DFT results

According to PBEsol, Ba2CuTeO6 (I4/mmm) has a cell length a of 5.658 angstrom, a c lattice constant of 8.320 angstrom, a calculated density of 7.004 g cm⁻³, an average nearest-neighbour interatomic distance of 2.133 angstrom, a smallest first-neighbour distance of oxygen of 1.932 angstrom and a maximum first-shell O–neighbour separation r_max of 2.044 angstrom. At the PBEsol+D3(BJ) level, InAlPSb (Pmm2) (+2.4% uniaxial strain along [001]) shows a volume of 26.3 Å³/atom. At the r2SCAN level, a two-dimensional crystal of stannous sulfide (constrained to the SnSe lattice) shows an ionisation energy of 5.18 eV. At the HSE06@PBE level, monoclinic ordered Ge0.5Si2.5N4 (Pm) shows a calculated lowest direct bandgap of 5.603 eV. According to PBEsol, monoclinic ordered Si1.5Ge1.5N4 (Cc) (+1.8% [001]/[010] shear strain) has an average nearest-neighbour interatomic distance of 1.756 angstrom, a smallest first-neighbour distance of silicon of 1.710 angstrom and a maximum first-shell Si–neighbour separation r_max of 1.770 angstrom. At the PBEsol level, monoclinic ordered BiTa0.5Nb0.5O4 (Pm) (+3% uniaxial deformation along [100]) shows a volume of 14.3 Å³/atom. According to r2SCAN, cubic CsO4Cl (F-43m) (-1% uniaxial strain along [110]) has a calculated lowest direct bandgap of 6.325 eV. At the PBE level, monoclinic ordered K0.5Li0.5HO (Pm) (-3% equibiaxial strain in (100)) shows a volume of 12.9 Å³/atom. According to PBEsol, trigonal Al3PAsSb (P3m1) (+2.25% [0001]/[11-20] shear strain) has a lowest optical phonon frequency at Γ (imaginary shown as negative) of 50.99 cm-1. At the PBE level, tetragonal titanium digermanide (I4/mmm) shows a calculated density of 6.513 g cm⁻³, an average nearest-neighbour interatomic distance of 2.769 angstrom, a cell length a of 3.374 angstrom, a c lattice constant of 8.651 angstrom and a shortest Ti nearest-neighbor distance of 2.769 angstrom. In the lab, TiGe2 (TiSi2 type, Fddd) shows a density of 6.69 g/cm³ (X-ray). At the PBE level, Sr2ZrSnO6 (P4/mmm) shows a calculated lowest direct bandgap of 3.209 eV. According to PBEsol, orthorhombic Sn5Ge (F222) (-2% equibiaxial strain in (001)) has an electronic density of states near the Fermi level (within about 0.2 eV) of 0.443 states/eV per atom, a strain-induced change in total energy of 7.077 meV atom⁻¹ and a direction-averaged in-plane stress σip (positive for tension) of -2.181 GPa.